Computed values

r²SCAN+rVV10 predicts that the reaction Ru(chd)(CO)2* + H2 → Ru(chd)(CO)(H2)* + CO on methylated amorphous SiO2 (a model of SiOCH), with 2.8 Si-CH3 and 1.4 OH per nm², carrying the product of Ru(chd)(CO)3 → Ru(chd)(CO)2* + CO (in-plane cell area 1.45 nm²) (remark: not checked against measurements; an approximate top, which may be no true saddle; an unconfirmed saddle; one patch of a glass that a learned potential made; the slab may have a lower form) has an activation barrier from the adsorbed state of 1.41 eV and a saddle-point energy relative to the isolated reactants of 1.33 eV. RPBE//r²SCAN+rVV10 predicts that the reaction SiF4(g) → SiF3* + F* (dissociative adsorption) at the two atoms of one dimer (bare Si and bare Si) on otherwise Cl-covered Si(001)-2×1 (2.36 nm² cell) (remark: r2SCAN+rVV10 missed its lab check on barriers) has an activation energy from the adsorbed state of 0.69 eV, a ΔETS (vs. separated reactants) of 0.81 eV, an Ea (reverse) of 1.82 eV and a maximum cumulative rise in energy from any state to a later one on the reaction profile, net of any dips of 0.81 eV.